DFT results

- hexagonal MoS2(0001) covered by hexagonal Sm(0001): r²SCAN+rVV10 (remark: this method failed a lab check: work of separation) interface separation energy 1.65 J/m²
- Fm-3m LaSe(100) on Pbca PdS2(001): r²SCAN+rVV10 with HSE06 band edges (remark: this method failed a lab check: a barrier's change between two metals on one substrate) n-type Schottky barrier 0.256 eV, p-type Schottky barrier 0.650 eV
- hexagonal Zr(0001) covered by tetragonal Sn(101), lattice match 4: r²SCAN+rVV10 interface separation energy 3.08 J/m², minimum interfacial distance 3.06 Å, ΔΦ (Sn relative to Zr) 0.00147 eV
- GaAs/In0.5Ga0.5As0.0625P0.9375 heterojunction on GaAs(001): HSE06 + spin-orbit coupling conduction-band offset (In0.5Ga0.5As0.0625P0.9375 minus GaAs) 0.140 eV, valence-band offset (GaAs minus In0.5Ga0.5As0.0625P0.9375) 0.412 eV, computed bandgap of GaAs 1.30 eV, computed bandgap of In0.5Ga0.5As0.0625P0.9375 1.86 eV